Calculated properties

With HSEsol, we obtain for cubic In2Ge2O7 a net magnetic moment μ of 0.00 μB/atom.

Calculations on LiIrAl2 (space group Fm-3m) with r2SCAN yield a net magnetic moment μ of 0.00 μB/atom.